DFT results

MnOSe (Pnma)
functional: r²SCAN+rVV10 shifted to the HSE06 gap
computed onset above band gap: 1.09 eV
onset of direct absorption at 10 per μm: 1.83 eV
direct absorption at 589 nm: 34 per μm
efficiency of an ideal solar cell 0.5 μm thick by direct absorption: 5.2 %

As2SeS2 (P21/c)
functional: r²SCAN+rVV10 shifted to the HSE06 gap
computed onset above band gap: 0.62 eV
onset of direct absorption at 10 per μm: 2.84 eV
direct absorption at 589 nm: 0.087 per μm
efficiency of an ideal solar cell 0.5 μm thick by direct absorption: 11.1 %

Na4Sc3VSe8 (R-3m)
functional: r²SCAN shifted to the HSE06 gap
computed onset above band gap: 0.02 eV
onset of direct absorption at 10 per μm: 3.05 eV
direct absorption at 589 nm: 1.6 per μm
efficiency of an ideal solar cell 0.5 μm thick by direct absorption: 28.7 %

SrNb10SiO19 (P63)
functional: r²SCAN shifted to the HSE06 gap
computed onset above band gap: 0.02 eV
onset of direct absorption at 10 per μm: 1.80 eV
direct absorption at 589 nm: 23 per μm
efficiency of an ideal solar cell 0.5 μm thick by direct absorption: 32.3 %

K2Ni2NpS4 (C2/m)
functional: r²SCAN shifted to the HSE06 gap
computed onset above band gap: 0.18 eV
onset of direct absorption at 10 per μm: 1.95 eV
efficiency of an ideal solar cell 0.5 μm thick by direct absorption: 22.4 %

Cs2VAs2 (Ibam)
functional: r²SCAN+rVV10 shifted to the HSE06 gap
computed onset above band gap: 0.00 eV
onset of direct absorption at 10 per μm: 0.76 eV
efficiency of an ideal solar cell 0.5 μm thick by direct absorption: 23.1 %

AgPuS2 (P21/m)
functional: r²SCAN shifted to the HSE06 gap
computed onset above band gap: 0.14 eV
onset of direct absorption at 10 per μm: 2.96 eV
direct absorption at 589 nm: 0.00 per μm
efficiency of an ideal solar cell 0.5 μm thick by direct absorption: 8.8 %

Ac3MnGa2O9 (C2/m)
functional: r²SCAN+U shifted to the HSE06 gap
computed onset above band gap: 0.49 eV
onset of direct absorption at 10 per μm: 4.75 eV
direct absorption at 589 nm: 0.00 per μm
efficiency of an ideal solar cell 0.5 μm thick by direct absorption: 7.9 %

Ba4GeN4 (P-1)
functional: r²SCAN shifted to the HSE06 gap
computed onset above band gap: 0.11 eV
onset of direct absorption at 10 per μm: 2.64 eV
direct absorption at 589 nm: 0.00 per μm
efficiency of an ideal solar cell 0.5 μm thick by direct absorption: 17.5 %

LiCo(CO3)(PO4) (P21)
functional: r²SCAN+U shifted to the HSE06 gap
computed onset above band gap: 0.13 eV
onset of direct absorption at 10 per μm: 2.92 eV
direct absorption at 589 nm: 0.00 per μm
efficiency of an ideal solar cell 0.5 μm thick by direct absorption: 7.8 %

C11H11NOS2 (P-1)
functional: r²SCAN+rVV10 shifted to the HSE06 gap
computed onset above band gap: 0.05 eV
onset of direct absorption at 10 per μm: 3.20 eV
direct absorption at 589 nm: 0.00 per μm
efficiency of an ideal solar cell 0.5 μm thick by direct absorption: 3.8 %

Cs3Bi2PuS6 (C2/m)
functional: r²SCAN+rVV10 shifted to the HSE06 gap
computed onset above band gap: 0.87 eV
onset of direct absorption at 10 per μm: 4.07 eV
direct absorption at 589 nm: 0.00 per μm
efficiency of an ideal solar cell 0.5 μm thick by direct absorption: 4.1 %

BeZnSn2As4 (I-4)
functional: r²SCAN shifted to the HSE06 gap
computed onset above band gap: 0.09 eV
onset of direct absorption at 10 per μm: 2.17 eV
direct absorption at 589 nm: 8.4 per μm
efficiency of an ideal solar cell 0.5 μm thick by direct absorption: 30.1 %

Ca2PaN3 (Immm)
functional: r²SCAN shifted to the HSE06 gap
computed onset above band gap: 0.40 eV
onset of direct absorption at 10 per μm: 3.48 eV
direct absorption at 589 nm: 0.00 per μm
efficiency of an ideal solar cell 0.5 μm thick by direct absorption: 8.3 %

Na2PaU2Se6 (C2/m)
functional: r²SCAN+rVV10 shifted to the HSE06 gap
computed onset above band gap: 0.05 eV
onset of direct absorption at 10 per μm: 1.03 eV
direct absorption at 589 nm: 10 per μm
efficiency of an ideal solar cell 0.5 μm thick by direct absorption: 25.0 %

K2Au2UTe4 (C2/m)
functional: r²SCAN+rVV10 shifted to the HSE06 gap
computed onset above band gap: 0.34 eV
onset of direct absorption at 10 per μm: 1.80 eV
direct absorption at 589 nm: 16 per μm
efficiency of an ideal solar cell 0.5 μm thick by direct absorption: 23.1 %

BaAgP (P-6m2)
functional: r²SCAN+rVV10 shifted to the HSE06 gap
computed onset above band gap: 0.77 eV
onset of direct absorption at 10 per μm: 2.22 eV
direct absorption at 589 nm: 8.2 per μm
efficiency of an ideal solar cell 0.5 μm thick by direct absorption: 10.9 %

RbAuI2Br2 (P21/c)
functional: r²SCAN+rVV10 shifted to the HSE06 gap
computed onset above band gap: 0.07 eV
onset of direct absorption at 10 per μm: 1.75 eV
direct absorption at 589 nm: 31 per μm
efficiency of an ideal solar cell 0.5 μm thick by direct absorption: 27.3 %

Rb2MoF7 (Pmn21)
functional: r²SCAN+U shifted to the HSE06 gap
computed onset above band gap: 3.00 eV
onset of direct absorption at 10 per μm: 5.63 eV
direct absorption at 589 nm: 0.00 per μm
efficiency of an ideal solar cell 0.5 μm thick by direct absorption: 1.2 %

Rb3LiPu2Se6 (C2/m)
functional: r²SCAN+rVV10 shifted to the HSE06 gap
computed onset above band gap: 0.17 eV
onset of direct absorption at 10 per μm: 1.46 eV
direct absorption at 589 nm: 24 per μm
efficiency of an ideal solar cell 0.5 μm thick by direct absorption: 28.7 %

YAuSnTe3 (Pnma)
functional: r²SCAN+rVV10 shifted to the HSE06 gap
computed onset above band gap: 0.49 eV
onset of direct absorption at 10 per μm: 1.68 eV
direct absorption at 589 nm: 29 per μm
efficiency of an ideal solar cell 0.5 μm thick by direct absorption: 19.2 %

PrSiP3 (Pna21)
functional: r²SCAN shifted to the HSE06 gap
remark: 4f levels left out
computed onset above band gap: 0.21 eV
onset of direct absorption at 10 per μm: 2.14 eV
direct absorption at 589 nm: 9.2 per μm
efficiency of an ideal solar cell 0.5 μm thick by direct absorption: 22.7 %

Li2Tl2PuS4 (C2/m)
functional: r²SCAN shifted to the HSE06 gap
computed onset above band gap: 0.62 eV
onset of direct absorption at 10 per μm: 2.25 eV
direct absorption at 589 nm: 9.5 per μm
efficiency of an ideal solar cell 0.5 μm thick by direct absorption: 15.4 %

Rb5CuSb2 (R-3m)
functional: r²SCAN+rVV10 shifted to the HSE06 gap
computed onset above band gap: 0.71 eV
onset of direct absorption at 10 per μm: 2.33 eV
direct absorption at 589 nm: 1.1 per μm
efficiency of an ideal solar cell 0.5 μm thick by direct absorption: 15.5 %

Cs3RbPo2 (P-4m2)
functional: r²SCAN shifted to the HSE06 gap + SOC
computed onset above band gap: 0.42 eV
onset of direct absorption at 10 per μm: 2.74 eV
direct absorption at 589 nm: 2.4 per μm
efficiency of an ideal solar cell 0.5 μm thick by direct absorption: 17.2 %

Cu2ZrSe2S (C2/m)
functional: r²SCAN shifted to the HSE06 gap
computed onset above band gap: 0.30 eV
onset of direct absorption at 10 per μm: 2.12 eV
direct absorption at 589 nm: 9.5 per μm
efficiency of an ideal solar cell 0.5 μm thick by direct absorption: 24.1 %

Mn2WO5 (C2/c)
functional: r²SCAN+U shifted to the HSE06 gap
computed onset above band gap: 0.22 eV
onset of direct absorption at 10 per μm: 3.03 eV
direct absorption at 589 nm: 0.00 per μm
efficiency of an ideal solar cell 0.5 μm thick by direct absorption: 7.9 %

BaAgScTe3 (P21/m)
functional: r²SCAN+rVV10 shifted to the HSE06 gap
computed onset above band gap: 0.42 eV
onset of direct absorption at 10 per μm: 2.26 eV
direct absorption at 589 nm: 4.2 per μm
efficiency of an ideal solar cell 0.5 μm thick by direct absorption: 19.7 %

Tl2PbI4 (C2/m)
functional: r²SCAN+rVV10 shifted to the HSE06 gap
computed onset above band gap: 0.45 eV
onset of direct absorption at 10 per μm: 3.27 eV
direct absorption at 589 nm: 0.00 per μm
efficiency of an ideal solar cell 0.5 μm thick by direct absorption: 9.3 %

KTcH2F8 (P-1)
functional: r²SCAN+rVV10 shifted to the HSE06 gap
computed onset above band gap: 0.03 eV
onset of direct absorption at 10 per μm: 2.40 eV
direct absorption at 589 nm: 0.00 per μm
efficiency of an ideal solar cell 0.5 μm thick by direct absorption: 2.9 %

KBeSbSe3 (P21/m)
functional: r²SCAN+rVV10 shifted to the HSE06 gap
computed onset above band gap: 0.21 eV
onset of direct absorption at 10 per μm: 2.65 eV
direct absorption at 589 nm: 0.00 per μm
efficiency of an ideal solar cell 0.5 μm thick by direct absorption: 15.1 %

Li2ThP2 (P-3m1)
functional: r²SCAN shifted to the HSE06 gap
computed onset above band gap: 0.26 eV
onset of direct absorption at 10 per μm: 2.14 eV
direct absorption at 589 nm: 7.5 per μm
efficiency of an ideal solar cell 0.5 μm thick by direct absorption: 19.4 %